Simulation summary

compound	system	method	result
clean (0001) surface of ruthenium	reaction SiH3(NiPr2) → SiH2(NiPr2)* + H* (SiH3(NiPr2) = (diisopropylamino)silane) at a full inhibitor layer of aniline (bound by aniline → C6H6N* + ½ H2; 1.9 per nm²), surface cell area 1.57 nm²	r2SCAN+rVV10	r‡(Si–H) for the reacting atoms 2.22 Å; r‡(Si–Ru) for the reacting atoms 2.41 Å; r‡(H–Ru) for the reacting atoms 1.64 Å
bare W(110)	reaction SiH3(NSi2H6) → SiH2(NSi2H6)* + H* at a full inhibitor layer of aniline (bound by aniline → C6H6N* + ½ H2; 2.0 per nm²), less one molecule per cell,, 1.48 nm² cell	r2SCAN+rVV10	r‡(Si–H) for the reacting atoms 2.02 Å; r‡(Si–W) for the reacting atoms 2.52 Å; r‡(H–W) for the reacting atoms 1.78 Å